DFT results

Task: estimate the r2SCAN+rVV10 result for the band of the Si-H stretch of SiH2 bonded to Ge and Si (2 modes per cell) at the reacting site after the step Si2H6(g) → Si2H5* + H* (at two bonded surface atoms (bare Ge and bare Ge)) on otherwise H-covered Si(110) (1.3 nm² cell) (remark: not checked against measurements; this method's intensities are noisy on Si and Ge, and weak ones by twofold or more; the product may have lower forms).
Answer: surface-normal component of the infrared intensity per cell 9.9 km/mol

Q: What does GGA-PBEsol give for the band of the skeletal bend at N bonded to two C and Hf (mixed with the skeletal bend at Hf bonded to five N; the higher in wavenumber of 2 such; 2 modes per cell) at the reacting site after the step N-H* + Hf(NEtMe)4 → N-Hf(NEtMe)3* + HNEtMe on α-cristobalite SiO2(101) slab bearing 4.9 NH2 per square nanometer of surface (cell covering 1.6 square nanometres) (remark: not checked against measurements; one of several forms of this termination; the product may have lower forms; rough, from few k-points)?
A: The in-plane IR intensity per cell (x + y) is 37 km/mol.

Task: estimate the r2SCAN+rVV10 result for the band of the scissor of NH2 bonded to two Si (one mode per cell) at the reacting site before the step N-MoF5* + NH3 → N-MoF4(NH2)* + HF (earlier: MoF6 binds at N-H and loses F as HF; one surface proton had also moved) on β-Si3N4(0001) with 6.0 NH2 and 6.0 NH per nm² (1.5 nm² cell) (remark: not checked against measurements).
Answer: surface-normal component of the infrared intensity per cell 22 km/mol